DFT results

Formula  Space group  System  Functional  Remark  Calculated band-gap energy [eV]  measured
ZrO2  Pca21  (100) surface plane, 5.3 Å thin film  HSE06@PBE  doubtful: the cells may differ in a second way, such as a distortion that only some of them made, so their differences needn't come from the stated change  5.66  ZrO2 (phase not stated): band gap = 5.8 eV (gate oxide)